hydroxylated α-cristobalite SiO2(101) (single silanols, 4.9 OH/nm²), band of the Si-O stretch of OH bonded to Si and Y (one mode per cell) at the reacting site before the step Y-O-H* + HfCl4 → Y-O-HfCl3* + HCl (earlier: YCp3 binds at O-H and loses Cp as CpH, then H2O replaces the grafted group's Cp with OH, releasing CpH (twice)), supercell cross-section 1.6 nm² | PBEsol (remark: one OH had gained or lost an atom beforehand, which the equation doesn't show) | mean length of the stretching bonds: 1.664 Å